DFT results

alpha-quartz silicon(IV) oxide (P3_221, no. 154), Al-vacancy pair (Al_Si–V_O), in the q = -1 charge state by DFT (r2SCAN) => net atomic charge from Bader analysis for one Si atom 3.3 Å from the center of the defect 3.22 e, net atomic charge from Bader analysis for one O atom 3.4 Å from the center of the defect -1.62 e, q_Bader(Si) averaged over 2 atoms 3.5 Å from the defect center 3.22 e, net atomic charge from Bader analysis for one O atom 3.7 Å from the center of the defect -1.62 e, q_Bader(O) averaged over 2 atoms 3.8 Å from the defect center -1.62 e, net atomic charge from Bader analysis for one Si atom 3.8 Å from the center of the defect 3.23 e